When a neutral Y-site vacancy in YGa₂N₃ (space group P3m1) (calculated in a cell of 24 atoms) is calculated with r²SCAN, the average outward movement of the atoms coordinating the defect site is -0.031 Å and the maximum change in position of a host atom is 1.619 Å.
We ran PBEsol on a neutral Cu vacancy in IrCu (space group P-6m2) (36-atom cell) and found that its average outward movement of the atoms coordinating the defect site is -0.026 Å and its maximum change in position of a host atom is 0.036 Å.
When a neutral C vacancy (site 2 of 5) in SnSi4C5 (space group R3m) (40-atom cell) is calculated with PBEsol, the average outward movement of the atoms coordinating the defect site is -0.058 Å and the maximum change in position of a host atom is 0.120 Å.
When a neutral Ga-on-In antisite (site 1 of 4) in In2GaSbAs2 (space group P3m1) (48-atom cell) is calculated with PBE, the average outward movement of the atoms coordinating the defect site is -0.127 Å and the maximum change in position of a host atom is 0.150 Å.
We ran r²SCAN on a neutral B-site vacancy (site 1 of 2) in GaBSb₂ (space group P3m1) (calculated in a cell of 32 atoms) and found that its average outward movement of the atoms coordinating the defect site is -0.238 Å and its maximum change in position of a host atom is 1.461 Å.
When a neutral C vacancy in antiperovskite Sc3AlC (space group Pm-3m) (40-atom cell) is calculated with PBE, the average outward movement of the atoms coordinating the defect site is 0.048 Å and the maximum change in position of a host atom is 0.048 Å.
We ran PBE on a neutral Si-on-Ni antisite (site 1 of 2) in CoNi3Si8 (space group Cmmm) (24-atom cell) and found that its average outward movement of the atoms coordinating the defect site is 0.081 Å and its maximum change in position of a host atom is 0.087 Å.
When a neutral S-site vacancy (site 3 of 3) in Hf₂Sn₂S₃Se₅ (space group Pm) (calculated in a cell of 24 atoms) is calculated with r2SCAN+D3(BJ), the average outward movement of the atoms coordinating the defect site is 0.083 Å and the maximum change in position of a host atom is 0.448 Å.
When a neutral W vacancy in WRuO4 (space group P-421m) (24-atom cell) is calculated with PBEsol, the average outward movement of the atoms coordinating the defect site is 0.208 Å and the maximum change in position of a host atom is 0.322 Å.
We ran PBEsol on a neutral O-site vacancy in TiSiN₂O (space group Cc) (calculated in a cell of 30 atoms) and found that its average outward movement of the atoms coordinating the defect site is -0.214 Å and its maximum change in position of a host atom is 0.291 Å.
When a neutral Zn-on-Sc antisite (site 1 of 2) in Sc₂ZnGeO₆ (space group R3) (calculated in a cell of 40 atoms) is calculated with PBE, the average outward movement of the atoms coordinating the defect site is 0.003 Å and the maximum change in position of a host atom is 0.166 Å.
We ran PBEsol on a neutral Al-site vacancy in Mg₂InAl₃O₈ (space group R-3m) (calculated in a cell of 28 atoms) and found that its average outward movement of the atoms coordinating the defect site is 0.208 Å and its maximum change in position of a host atom is 0.300 Å.
We ran PBE+D3(BJ) on a neutral Se vacancy (next to 3 W) in TaWS2Se2 (space group P3m1) (24-atom cell) and found that its average outward movement of the atoms coordinating the defect site is -0.059 Å and its maximum change in position of a host atom is 0.069 Å.
When a neutral B-site vacancy in PbB₂SnO₆ (space group R-3) (calculated in a cell of 40 atoms) is calculated with PBEsol, the average outward movement of the atoms coordinating the defect site is 0.169 Å and the maximum change in position of a host atom is 0.612 Å.
When a neutral W-on-Mo antisite in WMo₂Si₆ (space group C222) (calculated in a cell of 36 atoms) is calculated with r²SCAN, the average outward movement of the atoms coordinating the defect site is 0.003 Å and the maximum change in position of a host atom is 0.008 Å.
When a neutral Te-site vacancy in InAlCTe (space group R3m) (calculated in a cell of 28 atoms) is calculated with PBEsol, the average outward movement of the atoms coordinating the defect site is -0.171 Å and the maximum change in position of a host atom is 0.370 Å.
We ran PBE on a neutral Sn vacancy in normal spinel Zn2SnO4 (space group Fd-3m) (28-atom cell) and found that its average outward movement of the atoms coordinating the defect site is 0.240 Å and its maximum change in position of a host atom is 0.247 Å.
When a neutral Te-on-S antisite in Ge3SSeTe (space group Cm) (under -1.5% of biaxial strain in the (11-20) plane, 24-atom cell) is calculated with PBE, the average outward movement of the atoms coordinating the defect site is 0.185 Å and the maximum change in position of a host atom is 0.193 Å.
We ran r²SCAN on a neutral La-on-Bi antisite in LaBi₂O₄Cl (space group P4/mmm) (calculated in a cell of 32 atoms) and found that its average outward movement of the atoms coordinating the defect site is 0.062 Å and its maximum change in position of a host atom is 0.169 Å.
When a neutral Mo-on-W antisite in W2MoSi6 (space group C222) (36-atom cell) is calculated with PBEsol, the average outward movement of the atoms coordinating the defect site is -0.004 Å and the maximum change in position of a host atom is 0.008 Å.
When a neutral Ga vacancy in GaP (space group R-3m) (28-atom cell) is calculated with PBE, the average outward movement of the atoms coordinating the defect site is 0.003 Å and the maximum change in position of a host atom is 0.538 Å.
When a neutral Ge-site vacancy (site 4 of 5) in Ge₇Si (space group Pmm2) (32-atom supercell under +3% (100) biaxial strain ({110} of the parent cubic lattice)) is calculated with PBEsol, the average outward movement of the atoms coordinating the defect site is -0.301 Å and the maximum change in position of a host atom is 0.457 Å.
When a neutral Ti vacancy in hcp Ti (calculated in a cell of 36 atoms) is calculated with PBE, the average outward movement of the atoms coordinating the defect site is -0.013 Å and the maximum change in position of a host atom is 0.044 Å.
When a neutral W-site vacancy in WMo (space group Cmme) (36-atom supercell under -1.6% (001) biaxial strain ({110} of the parent cubic lattice)) is calculated with PBEsol, the average outward movement of the atoms coordinating the defect site is -0.021 Å and the maximum change in position of a host atom is 0.033 Å.